Computed values

Q: What does r2SCAN meta-GGA give for an elpasolite InLiK2F6(110) slab?
A: The surface energy is 0.44 J m-2.